DFT results

Within HSE06 (relaxed in HSE06), interstitial O in amorphous In-Zn oxide (In:Zn = 1:3) (Fermi level at the conduction band minimum, against ½O2) (remark: a learned potential made the glass; not checked against measurements, and a related check on crystals missed) is found to have a formation energy standard deviation among defect sites, charge -2 of 0.22 eV.

Within HISS, one H trapped in an O vacancy in amorphous SnO2 (Fermi level at the conduction band minimum, against ½O2 and ½H2) (remark: a learned potential made the glass; not checked against measurements) is found to have a formation energy standard deviation among defect sites, charge +1 of 0.44 eV.

Within HISS, H interstitial in an amorphous Sn-Zn mixed oxide (Sn:Zn = 1:2 by moles of metal) (Fermi level at the conduction band minimum, against ½H2) (remark: a learned potential made the glass; not checked against measurements; some of its traps are shallow in r2SCAN, and may ionise in a larger cell) is found to have a formation energy standard deviation among defect sites, charge -1 of 0.46 eV and a formation energy standard deviation across sites (charge -1, -1 state restricted to the hydride) of 0.40 eV.

the V_O–H complex, with one H inside the vacancy, in a-InGaSnZnO (In:Ga:Sn:Zn = 2:1:1:2) (Fermi level at the conduction band minimum, against ½O2 and ½H2) was studied in r2SCAN meta-GGA (remark: a learned potential made the glass; not checked against measurements; some of its traps are shallow in r2SCAN, and may ionise in a larger cell; at some sites another trap is over 1 eV lower), where its formation energy standard deviation among defect sites, charge -1 equals 0.50 eV.

Within HSE06 (relaxed in HSE06), O-site vacancy in amorphous quaternary In–W–Zn–O, In:W:Zn = 3:1:2 (Fermi level at the conduction band minimum, against ½O2) (remark: a learned potential made the glass; not checked against measurements; single trapped electrons weren't searched, and may be lower in hybrids; some of its traps are shallow in r2SCAN, and may ionise in a larger cell; at some sites another trap is over 1 eV lower) is found to have a formation energy standard deviation among defect sites, charge 0 of 0.46 eV.